Calculated properties

| Crystal | Case | Theory | Remark | Result |
|---|---|---|---|---|
| hydrolysis of the Ge–Si bond in the SiGe cluster model GeH$_{2}$F-SiH$_{3}$ by H2O in aqueous solution | +3 explicit H2O, pure H2O, direct, no adduct | PBE0-D3(BJ)/SMD//B3LYP-D4 | this method missed its lab check | ΔG(separated reactants → reactant complex) at 25 °C 19.4 kJ/mol; Gibbs free energy of the transition state (Ge–O formation, Ge–Si cleavage, 3 H transfers) relative to the separated reactants at 25 °C 156.6 kJ/mol; free energy of the product complex with respect to the isolated reactants at 25 °C 7.0 kJ/mol |
| Si-H cleavage reaction between the F⁻ anion and silicon in aqueous media (cluster model: SiH(SiH$_{3}$)$_{2}$-H) | associative attack at 1 molar etchant, with 6 more water molecules included explicitly | ωB97M-V/SMD//B3LYP-D4 | this method missed its lab check | ΔG(separated reactants → reactant complex) at 25 °C 21.7 kJ/mol; free energy of the Si–F bond-forming transition state TS1 relative to the isolated reactants at 25 °C 53.8 kJ/mol; free energy of the adduct intermediate relative to the isolated reactants at 25 °C 50.0 kJ/mol; Gibbs free energy ΔG at 25 °C of the second transition state, in which the Si–H bond breaks and hydrogen is transferred, referenced to infinitely separated reactants 107.2 kJ/mol; free energy of the product complex with respect to the isolated reactants at 25 °C -16.0 kJ/mol |
| Sc–N bond cleavage in ScF$_{2}$(H$_{2}$O)-NHSc(OH)$_{2}$(H$_{2}$O) (a cluster model of ScN) by OH⁻ in aqueous solution | 3 more waters included explicitly, 1 mol dm⁻³ etchant, proceeds by hydrolysis | r2SCAN-D4/SMD//B3LYP-D4 | this method missed its lab check; includes the metal's uptake of water; the metal may hold too few waters; forms with a further bridge, which can be much lower, were left out | ΔG(separated reactants → reactant complex) at 25 °C -102.1 kJ/mol; TS ΔG relative to infinitely separated reactants, Sc-N cleavage and H transfer, 25 °C -58.8 kJ/mol; free energy of the product complex with respect to the isolated reactants at 25 °C -161.2 kJ/mol |
| the aqueous cleavage of the Si-Si bond of Si(OH)3-SiH2BH3⁻ (a cluster model of boron-doped silicon) by OH⁻ | 3 further explicit waters, etchant at 1 mol/L, associative path | LC-ωPBE-D3(BJ)/SMD//B3LYP-D4 | this method missed its lab check; continuum solvation is poor at so high a charge | ΔG(separated reactants → reactant complex) at 25 °C 1.3 kJ/mol; free energy of the Si–O bond-forming transition state TS1 relative to the isolated reactants at 25 °C 58.9 kJ/mol; free energy of the adduct intermediate relative to the isolated reactants at 25 °C 43.9 kJ/mol; G$_{rel}$(TS2) for Si-Si scission and H transfer (T = 25 °C, isolated reactants = 0) 97.7 kJ/mol; free energy of the product complex with respect to the isolated reactants at 25 °C -102.6 kJ/mol |
| aqueous cleavage of the Si-O bond of Si(OH)3-OGe(OH)3 (a cluster model of SiGe's oxide) by HF with H3PO4 | 3 extra explicit H2O, [preassociated etchant] = 1 M, associative mechanism | PBE0-D3(BJ)/SMD//B3LYP-D4 | this method missed its lab check | ΔG(separated reactants → reactant complex) at 25 °C 7.5 kJ/mol; ΔG‡(TS1) vs. separated reactants (Si–F formation + H transfer, 25 °C) 53.1 kJ/mol; ΔG(INT1, adduct) at 25 °C relative to separated reactants 27.2 kJ/mol; ΔG‡(TS2, H transfer) measured from the separated reactants at 25 °C 27.7 kJ/mol; ΔG(IM2) relative to isolated reactants (adduct, T = 25 °C) 16.8 kJ/mol; Gibbs free energy of TS3 (Si-O bond cleavage) relative to the separated reactants at 25 °C 24.1 kJ/mol |
| Nb–N bond cleavage in NbO(OH)₂-NHNbO(OH)₂ (a cluster model of an oxidized niobium nitride surface) by HF₂⁻ in aqueous solution | 1 M etchant, 3 more waters treated explicitly, bond from the metal to the incoming group forms first | LC-ωPBE-D3(BJ)/SMD//B3LYP-D4 | this method missed its lab check; includes the metal's uptake of water; the metal may hold too few waters; forms with a further bridge, which can be much lower, were left out | ΔG(separated reactants → reactant complex) at 25 °C -80.7 kJ/mol; free energy of the Nb–F bond-forming transition state TS1 relative to the isolated reactants at 25 °C -62.1 kJ/mol; relative free energy of the bond-intact second intermediate bearing a new non-aqua ligand on the metal (25 °C, sum of isolated reactants set to zero) -133.1 kJ/mol; free energy of the product complex with respect to the isolated reactants at 25 °C -181.7 kJ/mol |
| aqueous-phase reaction of OH⁻/N(CH$_{3}$)$_{4}$⁺ with the low-k OSG model cluster Si(CH$_{3}$)$_{2}$(OH)–OSi(OH)$_{3}$ that breaks the Si–O bond | 3 extra explicit H2O, [preassociated etchant] = 1 M, associative mechanism | PBE0-D3(BJ)/SMD//B3LYP-D4 | this method missed its lab check | ΔG(separated reactants → reactant complex) at 25 °C -37.5 kJ/mol; ΔG‡(TS1) vs. separated reactants (Si–O formation + H transfer, 25 °C) 45.1 kJ/mol; free energy of the adduct intermediate relative to the isolated reactants at 25 °C 33.3 kJ/mol; G$_{rel}$(TS2) at 25 °C (Si–O bond rupture, isolated reactants = 0) 54.5 kJ/mol; free energy of the product complex with respect to the isolated reactants at 25 °C -17.6 kJ/mol |
| F⁻-induced Zr–O bond scission in the ZrO$_{2}$ model cluster Zr(OH)$_{3}$-OZr(OH)$_{3}$ in water | 1 more explicit water molecule(s), etchant 1 M, mechanism in which the metal first takes up the new group | r2SCAN-D4/SMD//B3LYP-D4 | this method missed its lab check; includes the metal's uptake of water; the metal may hold too few waters; with so few waters the separated reactants lie too high, so the etchant seems too reactive; forms with a further bridge, which can be much lower, were left out | ΔG(separated reactants → reactant complex) at 25 °C -39.7 kJ/mol; free energy of the Zr–F bond-forming transition state TS1 relative to the isolated reactants at 25 °C -27.2 kJ/mol; free energy of intermediate 1 (bond not yet cleaved, new ligand other than water bound to the metal) at 25 °C with respect to the separated reactants -93.5 kJ/mol; ΔG‡(TS2, H transfer) measured from the separated reactants at 25 °C -42.9 kJ/mol; relative free energy of the bond-intact second intermediate bearing a new non-aqua ligand on the metal (25 °C, sum of isolated reactants set to zero) -86.0 kJ/mol; Gibbs free energy of TS3 (Zr-O bond cleavage) relative to the separated reactants at 25 °C -35.5 kJ/mol |